Simulation summary

At the HISS level, interstitial H atom in the vicinity of the a-HfO2/a-SiO2 interface (site in a-HfO2 at 4.0 Å from interface no. 1, bound to 1 O in the +2 state and to 3 Hf in the -1 state) (remark: one site in one model; its depth differs with its charge; the same calculation in HSE06 missed its lab check) shows a transition level above valence band of amorphous HfO2 (+1/-1) of 4.60 eV.